Calculated properties

According to PBE, ordered Ge0.5Si0.5O2 in No. 14 (+2% strain applied along the [001] axis) has a volume of 9.0 Å³/atom.
According to MACE-MPA-0 (machine-learned potential), InAlO3 in R3c (-1% biaxial strain in the (0001) plane) has a volume of 10.4 Å³/atom.